DFT results

| formula | symmetry | case | theory | result |
|---|---|---|---|---|
| BaZnGe | #194 | +1.6% (0001) biaxial strain | r2SCAN+SOC | density of states within about 0.2 eV of the Fermi level 0.147 states/eV per atom |
| SrMgSi | Pnma | - | HSE06 | volume 25 Å³/atom |